According to r2SCAN shifted to the HSE06 gap+SOC, Na3YI6 (C2) has an energy at which direct absorption first reaches 1 per micrometre of 4.15 eV, a calculated absorption edge offset above Eg of 0.23 eV, an energy at which direct absorption first reaches 10 per micrometre of 4.33 eV, an absorption coefficient at 589 nm from direct transitions of 0.00 per μm and a photovoltaic efficiency limit of a 0.5 μm film from direct optical transitions of 0.0 %.
According to r2SCAN+U shifted to the HSE06 gap, CaCrP2O7 (P-1, #2) has an energy at which direct absorption first reaches 1 per micrometre of 5.39 eV, a calculated absorption edge offset above Eg of 0.72 eV, an energy at which direct absorption first reaches 10 per micrometre of 6.14 eV, an absorption coefficient at 589 nm from direct transitions of 0.00 per μm and a photovoltaic efficiency limit of a 0.5 μm film from direct optical transitions of 0.0 %.
At the r2SCAN+rVV10 shifted to the HSE06 gap level, InPS4 (P21/c, #14) shows an energy at which direct absorption first reaches 1 per micrometre of 3.47 eV, a calculated absorption edge offset above Eg of 0.58 eV, an energy at which direct absorption first reaches 10 per micrometre of 4.04 eV, an absorption coefficient at 589 nm from direct transitions of 0.00 per μm and a photovoltaic efficiency limit of a 0.5 μm film from direct optical transitions of 1.4 %.
According to r2SCAN+rVV10 shifted to the HSE06 gap, C22H28Cl6O9 (R3m, #160) has an energy at which direct absorption first reaches 1 per micrometre of 5.63 eV, a calculated absorption edge offset above Eg of 0.07 eV, an energy at which direct absorption first reaches 10 per micrometre of 5.96 eV, an absorption coefficient at 589 nm from direct transitions of 0.00 per μm and a photovoltaic efficiency limit of a 0.5 μm film from direct optical transitions of 0.0 %.
At the r2SCAN shifted to the HSE06 gap level, Na3Cu(NO3)(P2O7)·3H2O (P21/m, #11) shows an energy at which direct absorption first reaches 1 per micrometre of 4.52 eV, a calculated absorption edge offset above Eg of 0.01 eV, an energy at which direct absorption first reaches 10 per micrometre of 4.55 eV, an absorption coefficient at 589 nm from direct transitions of 0.00 per μm and a photovoltaic efficiency limit of a 0.5 μm film from direct optical transitions of 0.0 %.
At the r2SCAN shifted to the HSE06 gap level, CuMgF5 (Immm, #71) shows an energy at which direct absorption first reaches 1 per micrometre of 3.98 eV, a calculated absorption edge offset above Eg of 0.05 eV, an energy at which direct absorption first reaches 10 per micrometre of 4.09 eV, an absorption coefficient at 589 nm from direct transitions of 0.00 per μm and a photovoltaic efficiency limit of a 0.5 μm film from direct optical transitions of 0.0 %.
According to r2SCAN shifted to the HSE06 gap, ABW-type LiZnAsO4·H2O has an energy at which direct absorption first reaches 1 per micrometre of 5.73 eV, a calculated absorption edge offset above Eg of 0.38 eV, an energy at which direct absorption first reaches 10 per micrometre of 6.17 eV, an absorption coefficient at 589 nm from direct transitions of 0.00 per μm and a photovoltaic efficiency limit of a 0.5 μm film from direct optical transitions of 0.0 %.
According to r2SCAN+U shifted to the HSE06 gap, FeVO4 (iron vanadate) (Imma, #74) has an energy at which direct absorption first reaches 1 per micrometre of 3.20 eV, a calculated absorption edge offset above Eg of 0.49 eV, an energy at which direct absorption first reaches 10 per micrometre of 3.33 eV, an absorption coefficient at 589 nm from direct transitions of 0.00 per μm and a photovoltaic efficiency limit of a 0.5 μm film from direct optical transitions of 2.5 %.
At the r2SCAN+rVV10 shifted to the HSE06 gap level, CeHIBr (P-3m1, #164) shows an energy at which direct absorption first reaches 1 per micrometre of 3.84 eV, a calculated absorption edge offset above Eg of 0.02 eV, an energy at which direct absorption first reaches 10 per micrometre of 6.12 eV, an absorption coefficient at 589 nm from direct transitions of 0.00 per μm and a photovoltaic efficiency limit of a 0.5 μm film from direct optical transitions of 0.2 %.
At the r2SCAN+U shifted to the HSE06 gap level, InVF6 (P-31c, #163) shows an energy at which direct absorption first reaches 1 per micrometre of 5.25 eV, a calculated absorption edge offset above Eg of 1.55 eV, an energy at which direct absorption first reaches 10 per micrometre of 7.23 eV, an absorption coefficient at 589 nm from direct transitions of 0.00 per μm and a photovoltaic efficiency limit of a 0.5 μm film from direct optical transitions of 0.1 %.
At the r2SCAN+rVV10 shifted to the HSE06 gap level, CsTlGeS3 (P-1, #2) shows an energy at which direct absorption first reaches 1 per micrometre of 3.03 eV, a calculated absorption edge offset above Eg of 0.38 eV, an energy at which direct absorption first reaches 10 per micrometre of 3.27 eV, an absorption coefficient at 589 nm from direct transitions of 0.00 per μm and a photovoltaic efficiency limit of a 0.5 μm film from direct optical transitions of 3.8 %.
At the r2SCAN+rVV10 shifted to the HSE06 gap level, Na2Pd(OH)6 (P-3, #147) shows an energy at which direct absorption first reaches 1 per micrometre of 4.23 eV, a calculated absorption edge offset above Eg of 0.32 eV, an energy at which direct absorption first reaches 10 per micrometre of 4.46 eV, an absorption coefficient at 589 nm from direct transitions of 0.00 per μm and a photovoltaic efficiency limit of a 0.5 μm film from direct optical transitions of 0.0 %.
According to r2SCAN+rVV10 shifted to the HSE06 gap, C7H9NO2 (P-1, #2) has an energy at which direct absorption first reaches 1 per micrometre of 4.82 eV, a calculated absorption edge offset above Eg of 0.04 eV, an energy at which direct absorption first reaches 10 per micrometre of 5.01 eV, an absorption coefficient at 589 nm from direct transitions of 0.00 per μm and a photovoltaic efficiency limit of a 0.5 μm film from direct optical transitions of 0.0 %.
At the r2SCAN shifted to the HSE06 gap level, Cs2NaCrH6 (P-3m1, #164) shows an energy at which direct absorption first reaches 1 per micrometre of 5.31 eV, a calculated absorption edge offset above Eg of 0.49 eV, an energy at which direct absorption first reaches 10 per micrometre of 5.87 eV, an absorption coefficient at 589 nm from direct transitions of 0.00 per μm and a photovoltaic efficiency limit of a 0.5 μm film from direct optical transitions of 0.0 %.
At the r2SCAN+rVV10 shifted to the HSE06 gap level, CsTbZnTeSe2 (Cmcm) (remark: 4f levels left out) shows an energy at which direct absorption first reaches 1 per micrometre of 3.19 eV, a calculated absorption edge offset above Eg of 0.53 eV, an energy at which direct absorption first reaches 10 per micrometre of 3.59 eV, an absorption coefficient at 589 nm from direct transitions of 0.00 per μm and a photovoltaic efficiency limit of a 0.5 μm film from direct optical transitions of 3.8 %.
According to r2SCAN+rVV10 shifted to the HSE06 gap, C10H8Br2N2Zn (C2/c) has an energy at which direct absorption first reaches 1 per micrometre of 3.91 eV, a calculated absorption edge offset above Eg of 0.33 eV, an energy at which direct absorption first reaches 10 per micrometre of 4.00 eV, an absorption coefficient at 589 nm from direct transitions of 0.00 per μm and a photovoltaic efficiency limit of a 0.5 μm film from direct optical transitions of 0.4 %.